First-principles data

Within GW (G0W0@HSE06), LiIn5S4Se4 [P-42m] (+2% uniaxial strain along [110], other dimensions held) is found to have a theoretical min. direct gap of 2.431 eV.

Within HSE06, cubic perovskite ZrBaO3 (-2% biaxial strain in the (110) plane) is found to have a theoretical min. direct gap of 4.856 eV and a hole effective mass (harmonic mean over directions) of 1.226 mₑ. Experimentally, unstrained ZrBaO3 (cubic perovskite, Pm-3m) has a smallest direct gap of 5.3 eV (Gamma-Gamma).

Zr3Ba4S10 [I4/mmm] (+3% uniaxial strain along [110]) was studied in PBE0, where its theoretical min. direct gap equals 2.154 eV, its energy difference ΔE with respect to the unstrained lattice equals 6.193 meV/atom and its uniaxial stress (tension positive) equals 2.514 GPa.

Within MS1, 10H-ZnS [P6_3mc] (+1.5% shear strain between [11-20] and [1-100]) is found to have a theoretical min. direct gap of 2.693 eV. When unstrained ZnS (β, F-43m) is measured, the band gap is 3.66 eV.

cubic K2TeBr6 [Fm-3m] (-3% uniaxial strain along [001], other dimensions held) was studied in MGGAC, where its theoretical min. direct gap equals 2.729 eV.

Within AK13, C6H6AlIO2 [P-1] (at 0.5 GPa) is found to have a theoretical min. direct gap of 3.518 eV.

Within RS-DDH, O [C2/m] (at 6 GPa) is found to have a theoretical min. direct gap of 1.923 eV.

Within TASK, Sn2SrBaSe4 [P2/m] is found to have a theoretical min. direct gap of 1.959 eV.

Within vdW-DF-cx, C6H8N2O2 [P2_1/c] is found to have a theoretical min. direct gap of 2.286 eV.

InB3N2P2 [Pmm2] (+3% biaxial strain in the (010) plane) was studied in HSEsol, where its theoretical min. direct gap equals 0.783 eV and its median photon energy hν for optical transitions equals 2.685 eV.

Sc2In2AlN5 [R3m] was studied in mBJ, where its theoretical min. direct gap equals 2.503 eV.

Within SOGGA, Cd3STe2 [Imm2] (-3% biaxial strain in the (001) plane, other dimensions held) is found to have a theoretical min. direct gap of 0.619 eV.

Within DD-RSH-CAM, CoLiC4O4 [P-43m] (at 6 GPa) is found to have a theoretical min. direct gap of 7.488 eV.

Within PBEsol, CuRbCs4Sb2 [R-3m] is found to have a theoretical min. direct gap of 1.071 eV.

Mg2CdZnSe4 [Cm] was studied in vdW-DF-cx, where its theoretical min. direct gap equals 1.504 eV.

Within r2SCAN, Al4Ga2Sb3As3 [P3m1] is found to have a theoretical min. direct gap of 0.676 eV.